DFT results

The 12 In atoms in a-In-Ga-O (cation ratio In:Ga = 1:5) (defect-free, quenched sample 4) was studied in DFT-r2SCAN (remark: not checked against measurements; a learned potential made the glass), where its standard deviation over atoms of the initial-state In 1s shift equals 0.37 eV, its lowest initial-state In 1s binding-energy shift (relative to their mean) equals -0.66 eV and its highest initial-state In 1s binding-energy shift (relative to their mean) equals 0.67 eV.
Within DFT-r2SCAN, the 42 In atoms in amorphous multicomponent oxide with In, Ga and Zn cations in a mole ratio of 3:1:1 (defect-free, quenched sample 6) (remark: not checked against measurements; a learned potential made the glass) is found to have a standard deviation over atoms of the initial-state In 1s shift of 0.22 eV, a lowest initial-state In 1s binding-energy shift (relative to their mean) of -0.45 eV and a highest initial-state In 1s binding-energy shift (relative to their mean) of 0.51 eV.